DFT results

According to r²SCAN, LaAgAs$_2$ (P4/nmm) has a heat of formation of -0.93 eV atom⁻¹.
At the r²SCAN level, YHf2CuGa2 (Cmcm) shows a heat of formation of -0.45 eV atom⁻¹.
According to r²SCAN, MgAlO(PO$_4$) (P2$_1$/c) has a heat of formation of -2.95 eV atom⁻¹. Measurements on MgAlO(PO4) (phase not stated) find a formation enthalpy of -2394 kJ/mol.
At the r²SCAN level, Cs$_8$Co$_2$S$_5$Br$_3$ (Cm) shows a heat of formation of -1.32 eV atom⁻¹.
At the r²SCAN level, rock-salt GeSe (Fm-3m) shows a heat of formation of -0.14 eV atom⁻¹. Experiment gives GeSe (Pnma) a formation enthalpy of -50.3 kJ/mol (298.15 K).
According to r²SCAN, barium metaniobate (BaNb$_2$O$_6$) (Amm2) has a heat of formation of -3.07 eV atom⁻¹.
At the PBE level, Cu2 O4 Pr1 (No. 15) shows a heat of formation of -1.58 eV atom⁻¹.
According to r2SCAN+U, NaNi2Mo2O10H3 (C2/m) has a heat of formation of -1.66 eV atom⁻¹.